At the r²SCAN+rVV10 level, the band of the symmetric Si-C stretch of CH3 bonded to Si (mixed with the symmetric Si-O stretch of O bonded to two Si; one mode per cell) at the reacting site before the step O-SiMe3* + InMe3 → O-InMe2* + SiMe4 (earlier: SiMe3(NMe2) binds at O-H and loses NMe2 as HNMe2) on low-cristobalite SiO2(101) (single-silanol coverage: 4.9 nm⁻²) (slab model with a cell area of 1.6 nm²) (remark: not checked against measurements; less sure, as it couples to atoms that were held) shows an IR intensity per cell from the dynamic dipole normal to the surface of 5.9 km/mol.